Formula & Symmetry & System & Method & ΔE$_{sub}$ [eV] \\
\hline
W$_2$MoAl & P4$_2$/mmc & In$_{Al}$, 1 in 8 & DFT-r2SCAN & 1.8 \\
Ba$_2$YB$_2$O$_6$Cl & P2$_1$/m & Sr$_{Y}$, 1 in 4 & PET-OMat-S (machine-learned potential) & 2.9 \\
MoSi2-type Ti$_2$Pd & - & Au$_{Ti}$, 1 in 18 & DFT-PBEsol & 0.4 \\
ordered Hf$_{0.5}$Zr$_{0.5}$Zn$_2$ & F$\bar{4}$3m & Ga$_{Zn}$, 1 in 16 & r²SCAN+SOC & -0.6 \\